r²SCAN gives an indium–phosphorus divacancy in indium monophosphide (InP) (charge 0, atom: P with 4 In at 2.52 to 2.61 Å, 4.2 Å from the defect) a ground-state partial charge on phosphorus from Bader analysis of -0.82 e and a change in P Bader charge relative to the perfect crystal of 0.00 e.
r²SCAN predicts that a defect pair of a substitutional arsenic impurity and a substitutional phosphorus impurity in germanium (Ge) (at the measured lattice, charge 0, atom: P with 3 Ge at 2.33 to 2.34 Å, part of the defect) has a ground-state partial charge on phosphorus from Bader analysis of -0.62 e.
r²SCAN (VASP) gives P substituting for C at the (0001) triple Shockley-type stacking fault, (5,3) in Zhdanov notation, in carborundum (SiC) (P6₃mc, #186) (4H polytype, Zhdanov notation read towards the Si face, charge state +1) a net atomic charge of P from Bader analysis, site nearest the fault plane of -2.1 e, a minimum P–Si separation for the site nearest the fault plane of 2.143 Å, a P off-site displacement (site nearest the fault plane) of 0.02 Å, a Bader charge of P far from the fault of -2.1 e, a shortest P–Si bond length far from the fault of 2.143 Å and an off-center displacement of P far from the fault of 0.03 Å.
r²SCAN on r²SCAN+rVV10 geometries predicts that a P atom (in F4P; bonded to 4 F, and to O of the surface) of reacted PF5 (split into F4HOP (with OH from the slab, with no bond to the surface) and F (on Si)) on α-cristobalite SiO₂(101) slab with single (Q3) silanols at a coverage of 4.9 nm⁻² (0.61 nm⁻² coverage) (remark: other products may be lower) has an initial-state Bader charge of P (no core hole) of 3.86 e, a Bader charge on core-ionised P, counting the hole's positive charge of 3.71 e and a change in adsorbate Bader electron population from the ground state to the core-hole state (overestimates electron transfer) of 0.36.
r²SCAN predicts that a defect pair of phosphorus substituting for nitrogen and fluorine in an interstitial position in gallium mononitride (GaN) (charge +1, atom: P with 1 F at 1.68 Å and 3 Ga at 2.20 to 2.22 Å, part of the defect) has a ground-state partial charge on phosphorus from Bader analysis of -0.09 e.
r²SCAN predicts that a defect pair of germanium substituting for silicon and phosphorus substituting for silicon in beta-trisilicon tetranitride (P6₃/m, #176) (charge -1, atom: P with 3 N at 1.73 to 1.77 Å, part of the defect) has a ground-state partial charge on phosphorus from Bader analysis of 2.03 e.